First-principles data

r2SCAN-D4//ωB97X-D3(BJ) run on the gas-phase dissociation CuCl(PH3) → Cu(PH3) + Cl (remark: not checked against measurements) finished: bond dissociation energy at 0 K = 5.04 eV
r²SCAN run on boron nitride [F-43m], Va_B-Va_N, in its lowest form at each charge (remark: not checked against measurements) finished: relaxation volume (charge 0) = 3.7 Å³, slope of the formation energy with tensile biaxial strain in the (001) plane (charge 0) = -143 meV/%, slope of the formation energy with tensile strain under uniaxial stress along [110] (charge 0, minimum over orientations) = -132 meV/%, slope of the formation energy with tensile strain under uniaxial stress along [110] (charge 0, maximum over orientations) = -12 meV/%
HSE06-D3(BJ)//r2SCAN+rVV10 run on amorphous HfO2 with 6.7 F/nm², reaction Hf* + 4 F* + 3 SiBr4(g) → Hf vacancy + HfFBr3(g) + 3 SiFBr3(g) at a top Hf atom (originally bonded to 5 F and 1 O), 1.19 nm² cell (remark: r2SCAN+rVV10 missed its lab check on which materials etch; one patch of a glass that a learned potential made; the surface is metastable, as it has a lower form) finished: overall reaction energy per atom removed = 3.09 eV
ωB97X-D3(BJ) run on reactant complex of the gas-phase reaction MoO2Br2 + B(OH)(OSiH3)2 → MoO2(OB(OSiH3)2)Br + HBr, singlet; second reactant: a molecular model of boron's hydroxyl; surface modeled: silica finished: H-Br distance (bond that the reaction forms) = 2.72 Å, H-Br Mayer bond order (bond that the reaction forms) = 0.00
PBEsol ΔSCF on r2SCAN+rVV10 geometries run on clean Si(100)-p(2×2) with buckled dimers, C atom (in C5H7O; bonded to 2 C, and to Si of the surface) of reacted acetylacetone (enol) (split into C5H7O (on Si) and OH (on Si)), coverage 0.85 per nm² (remark: not checked against measurements; other products may be lower; less sure, as electrons probably drifted into a level that the hole pulls down) finished: core-level C 1s binding-energy shift (relative to C bonded to O and 2 C in gaseous Hacac, 1.31, 1.38 and 1.49 Å from its heavy neighbours) = -3.70 eV
GGA-PBEsol run on polar orthorhombic (Pca21) ZrO2 with Be on 3.12% of the cation sites and compensating vacancies on 1.56% of the O sites, (111) film at 0% biaxial strain, one quasi-random Zr31BeO63 cell, single domain, axis 1 the long one and 3 along the polarization as counted from fluorite (remark: not checked against measurements; functionals disagree widely) finished: piezoelectric constant d33,f of a clamped film (along its normal) = -0.65 pm/V
r2SCAN+rVV10 on r2SCAN geometries run on interstitial La atom in hydrogenated amorphous carbon (a-C:H) containing 36 at.% H, Fermi level at mid-gap (remark: not checked against measurements; the glass is a bond-switching model; no lower charge was tried) finished: most stable charge state = 0.00 e
DD-PBE0 on r2SCAN geometries run on additional sodium atom in an amorphous Si-rich SiN:H matrix with 13 atomic percent hydrogen, mean over cells' lowest sites (remark: not checked against measurements; the glass is a bond-switching model; charge or spin leaves the guest in some cells) finished: transition level above valence band (+1/0) = 2.81 eV
r²SCAN run on I2 stacking fault on (0001) in a random wurtzite Al0.833Y0.167N alloy, without segregation (remark: one plane may not have kept its fault) finished: expansion normal to the fault = 0.098 Å
r²SCAN run on amorphous InGaZnO4 (cooled at 270 K/ps), O atom (bonded to 3 In; to 3 In and 1 Zn without the defect; 3.86 Å from the defect) at interstitial H (charge -1; as a hydroxyl; nearest metals Zn at 2.2 Å, Zn at 2.3 Å, In at 2.5 Å, In at 2.6 Å and In at 2.7 Å) (remark: not checked against measurements; a learned potential made the glass; metals trap two of the electrons, and in HSE06 such forms are almost never as stable as charge +1; includes a lasting rearrangement of the glass; without the cell's charged background, about 0.2 eV higher per unit of positive charge; with the core hole its sign may differ) finished: initial-state O 1s binding-energy shift (relative to its element's mean in the defect-free film) = -0.32 eV, initial-state O 1s binding-energy shift (relative to the same atom without the defect) = -0.54 eV
r2SCAN+rVV10//rev-vdW-DF2 run on MoF2* → MoF* + F* on the Si-terminated (10-11) surface of hexagonal MoSi2 (remark: this method puts whole depositions too far uphill) finished: reaction energy (each species adsorbed separately) = -0.67 eV
optB88-vdW//rev-vdW-DF2 run on Al(CH3CH(CH2)CH3)2* on Al/Co-terminated CoAl(110) (remark: the same calculation in rev-vdW-DF2 missed its lab check) finished: formation energy (against Al(s), CH4(g) and H2(g)) = 2.92 eV